r2SCAN+rVV10//rev-vdW-DF2 gives the dissociation step *CCHCH$_2$CCCHCHC → *CCH$_2$CHC + *CCHCHC on O/Rh(211) with 5.6 O atoms per nm² already on the surface (lateral cell area: 1.07 nm²) (remark: the same calculation in rev-vdW-DF2 missed its lab check on clean surfaces' barriers; the surface itself rearranges; the layer rearranges into a higher form than its reference, and a lower one may exist; the barrier may be too high, as the path starts above the reactants' lowest state; the saddle has no imaginary mode on a rigid slab; the search may have missed a lower arrangement of the layer; the slab's lower magnetic state isn't used) an intrinsic activation energy of the surface step, from the adsorbed reactant of 1.53 eV.

rev-vdW-DF2 predicts that the reaction Ru(EtCp)2* → Ru(cyclo[C(CH2CH3)CCHCHCH])(EtCp)* + H* on Ru(10-15) precovered with 5.9 O per nm² (1.69 nm² cell) (remark: this method missed its lab check on clean surfaces' barriers; the layer rearranges into a higher form than its reference, and a lower one may exist; an adsorbate's ring lies on the surface, and has nearly left its metal; an adsorbed state may be short-lived; the search may have missed a lower arrangement of the layer) has an intrinsic activation energy of the surface step, from the adsorbed reactant of 0.75 eV.

RPBE//rev-vdW-DF2 gives the H-elimination step cyclo[CCHCHCHCHCH]* → cyclo[CCCHCHCHCH]* + H* on an Ir(100) slab an intrinsic activation energy of the surface step, from the adsorbed reactant of 0.25 eV.